DFT results

HSE06 (partly with r2SCAN force constants) + T-matrix gives a P substitutional on O in wurtzite BeO in P63mc (neutral, 1 unpaired electron) (remark: not checked against measurements; leaves out scattering by the defect's spin or reorientation; the change in the bonds probably reaches beyond the atoms calculated; from a small supercell, whose images affect the defect strongly) a resonance frequency for phonon scattering of 5.3 THz.
HSE06 (partly with r2SCAN force constants) + T-matrix predicts that an In substitutional on Al in zinc-blende AlP in F-43m (neutral) (remark: not checked against measurements) has a resonance frequency for phonon scattering of 2.4 THz.
r2SCAN + T-matrix predicts that an In substitutional on Al in AlN (neutral) (remark: not checked against measurements) has a resonance frequency for phonon scattering of 3.9 THz.
r2SCAN + T-matrix predicts that a Cu interstitial in Ge (charge +1) (remark: not checked against measurements; rough, as an atom is too loosely held to be harmonic) has a resonance frequency for phonon scattering of 1.0 THz.